Computed values

- NiAl (R-3m), (11-20) surface, 9.5 Å film: PET-OMat-S (machine-learned potential) surface energy 1.62 J/m2
- (11-20) ordered Cd$_{0.5}$Hg$_{0.5}$Te surface (R3m, No. 160), 7.0 Å thin film: DFT-PBE electron affinity 4.13 eV
- Al$_4$GeSiS$_{10}$ (Pmn2$_1$, No. 31): hybrid DFT (HSE06) computed widest gap near the Fermi level 3.078 eV, computed gap between filled and empty levels 3.078 eV
- Cr, (111) film, thickness: approx. 7 Å: DFT (r2SCAN) work function 4.23 eV
- ordered Hf$_{0.5}$Zr$_{0.5}$S$_2$ (P-3m1, No. 164), point defect Nb$_\text{Zr}$, 1 of 9 replaced: PBE+D3(BJ) largest spin moment on one atom 0.263 μB
- (110) anatase-type ZrO$_2$ surface, 7.1 Å thin film: DFT (LDA) ionization energy 6.18 eV
- (11-20) Al$_3$PAs$_2$ surface (P3m1, No. 156), 9.9 Å thin film: DFT-PBE electron affinity 4.70 eV
- TaIrCo$_2$ (P4/mmm, No. 123): WC density of states within about 0.4 eV of the Fermi level 0.844 states/eV per atom
- (0001) hcp Cs surface, 17.6 Å thin film: DFT-PBE mean distance to the nearest neighbour 5.449 Å, distance between the film's outermost nuclei 13.23 Å, shortest distance between two atoms 5.436 Å
- BaCaSn2O6 (Fm-3m): r2SCAN+D3(BJ) (remark: doubtful: the cell and its end members may not have kept one structure) energy of mixing from BaSnO3 and CaSnO3 in the Pm-3m structure 10.76 meV/atom
- (001) NaCl-type HfC surface, 7.0 Å thin film: DFT-PBE work function 3.81 eV; vs experimental value: HfC (Fm-3m): work function = 3.4 eV
- LuZrAu$_4$ (C2/m, No. 12): DFT-PBE shortest distance between two atoms 2.920 Å
- Ca2SeSO6 (Pmn21): DFT (r2SCAN) computed band gap 4.62 eV
- SnSSe (C2/m, No. 12), sheet, thickness of 2 layers: DFT (LDA) cleavage energy 0.20 J/m2
- CoNiB (Fmmm), (110) surface, 7.1 Å film: DFT-PBEsol work function 4.85 eV
- (111) fcc Ru surface, 19.6 Å thin film: DFT-PBEsol work function 5.07 eV; vs experimental value: Ru (P63/mmc): work function = 4.5 eV
- ordered SnS$_{1.5}$Se$_{0.5}$ (P3m1, No. 156), neutral point defect H$_\text{i}$, 24-atom supercell: rev-vdW-DF2 computed widest gap near the Fermi level 0.386 eV, computed gap between filled and empty levels 0.000 eV
- ordered Zr$_{0.75}$Ti$_{0.25}$N (P4/mmm, No. 123), point defect C$_\text{N}$ (next to 1 Ti and 5 Zr), 1 of 16 replaced: DFT (r2SCAN) density of states within about 0.4 eV of the Fermi level 0.358 states/eV per atom
- (110) ordered In$_{0.5}$Al$_{0.5}$N surface (I-42d, No. 122), 10.0 Å thin film: DFT-PBE (remark: doubtful: it includes the strain energy of another functional's geometry) surface energy 1.82 J/m2
- Mg$_5$ZnO$_6$ (P2/m, No. 10), neutral point defect V$_\text{O}$ (site 3 of 4), 24-atom host supercell, chemical potentials taken from the elemental phases: rSCAN (remark: doubtful: it includes the strain energy of another functional's geometry) defect formation energy 6.16 eV
- NaCdO$_2$ (R-3m, No. 166), point defect Mn$_\text{Cd}$, with 25% manganese: PW91 (remark: doubtful) density of states within about 0.4 eV of the Fermi level 0.445 states/eV per atom, spin polarisation near the Fermi level 55.50 %
- CrCoCu (Imm2, No. 44): DFT-PBE volume 11.2 Å³/atom
- Li$_2$KAgF$_4$ (I-4, No. 82): DFT (LDA) (remark: doubtful: it relaxed to a cell whose proportions differ from the given one's by over 8%) shear modulus (Hill average) 15.84 GPa, Young's modulus (Hill average) 43.28 GPa, highest zone-centre vibration of the computed cell 526.1 cm⁻¹, Poisson's ratio (Hill average) 0.366, longitudinal speed of sound in a polycrystal 4.321 km/s, transverse speed of sound in a polycrystal 1.986 km/s
- (110) Hf$_2$Au surface (I4/mmm, No. 139), 6.8 Å thin film: DFT-PBEsol density of states within about 0.2 eV of the Fermi level 1.504 states/eV per atom